Calculated properties

In$_2$Pt$_4$Sb$_2$Ti$_3$Zr (C2, #5) / DFT-HSE06 / mean distance from the Pt site to its 8 nearest neighbours: 2.695 Å
CoPtAuAgSn4 (Cm) / DFT-PBEsol / mean distance from the Pt site to its 8 nearest neighbours: 2.723 Å
Co$_2$PtSi$_3$Ti$_3$ (Cm, #8) / DFT-r2SCAN / mean distance from the Pt site to its 8 nearest neighbours: 2.595 Å